Simulation summary

According to DFT (r2SCAN), V2AuGe (space group C2/c) has a formation energy of -0.1 eV/atom.
According to r²SCAN+rVV10, In2SiTe5 (space group Imm2) has a formation energy of -0.3 eV/atom.
According to DFT (r2SCAN), Sr3O2(SO4) (space group P-1) has a formation energy of -2.6 eV/atom.
At the DFT (r2SCAN) level, Sr3SnOS4 (space group Pca21) (no spin) shows a formation energy of -2.0 eV/atom.